Simulation summary

Compound  Space group  Case  Method  Remark  Result
Pb4Ge3Sn  Amm2  at 1 GPa  LAK  -  near-Fermi-level density of states (DOS, window half-width ≈ 0.2 eV) 0.210 states/eV per atom
Heusler Ni2CuSn  -  uniaxial strain ∥ [110]: +2%  GGA-PBEsol  -  near-Fermi-level density of states (DOS, window half-width ≈ 0.2 eV) 0.558 states/eV per atom; Fermi velocity averaged over the Fermi surface 5.959 10⁵ m/s; strain energy per atom 0.506 meV per atom; uniaxial normal stress (compression negative) 0.518 GPa
Nb6Pd3Au  Amm2  -  r2SCAN+SOC  doubtful  near-Fermi-level density of states (DOS, window half-width ≈ 0.2 eV) 0.764 states/eV per atom
Au2CuSn  Fm-3m  -  GGA-PBEsol  -  near-Fermi-level density of states (DOS, window half-width ≈ 0.2 eV) 0.267 states/eV per atom; Fermi velocity averaged over the Fermi surface 9.239 10⁵ m/s
CrMoO6  P4/mmm  at 7.5 GPa  LDA  -  near-Fermi-level density of states (DOS, window half-width ≈ 0.2 eV) 0.466 states/eV per atom
CuO2F  C2221  -  GGA-PBEsol  -  near-Fermi-level density of states (DOS, window half-width ≈ 0.2 eV) 0.177 states/eV per atom
AlB2-type titanium diboride  -  [1-100]–[11-20] shear strain: +3.38%  rVV10  -  near-Fermi-level density of states (DOS, window half-width ≈ 0.2 eV) 0.135 states/eV per atom; strain energy per atom 8.840 meV per atom; shear stress σ_s 9.751 GPa
Y4SiGeS2  Cmmm  -  MGGAC  -  near-Fermi-level density of states (DOS, window half-width ≈ 0.2 eV) 0.157 states/eV per atom